{"compound": "O12 Sc6 Se1", "space_group": "R-3, rhombohedral", "method": "r2SCAN meta-GGA", "electron DOS effective mass [m_0]": 2.1, "effective density of states in the conduction band at room temperature [cm^-3]": 7.5e+19, "energy separation to the next conduction band [eV]": 1.58, "hole effective mass m_h* [m_0]": 5.3, "valence-band density-of-states effective mass [m_0]": 17, "effective DOS N_v (T = 300 K) [cm^-3]": 1.8e+21}
{"compound": "Ge1 O5 Pa1 Tl1", "space_group": "C2/c, monoclinic", "method": "r2SCAN meta-GGA", "electron DOS effective mass [m_0]": 25, "effective density of states in the conduction band at room temperature [cm^-3]": 3.2e+21, "energy separation to the next conduction band [eV]": 0.00, "hole effective mass m_h* [m_0]": 1.7, "valence-band density-of-states effective mass [m_0]": 1.8, "effective DOS N_v (T = 300 K) [cm^-3]": 6.1e+19}
{"compound": "Ag2 Ge1 Mg1 O4", "space_group": "I-4, tetragonal", "method": "r2SCAN meta-GGA", "electron DOS effective mass [m_0]": 0.31, "effective density of states in the conduction band at room temperature [cm^-3]": 4.4e+18, "energy separation to the next conduction band [eV]": 4.72, "hole effective mass m_h* [m_0]": 3.4, "valence-band density-of-states effective mass [m_0]": 12, "effective DOS N_v (T = 300 K) [cm^-3]": 9.8e+20}
{"compound": "Am1 Bi1 O6 Sr2", "space_group": "P21/c, monoclinic", "method": "r2SCAN meta-GGA", "electron DOS effective mass [m_0]": 4.4, "effective density of states in the conduction band at room temperature [cm^-3]": 2.3e+20, "energy difference from the first conduction band to the next with the same spin [eV]": 0.00, "hole effective mass m_h* [m_0]": 2.7, "valence-band density-of-states effective mass [m_0]": 2.1, "effective DOS N_v (T = 300 K) [cm^-3]": 7.6e+19}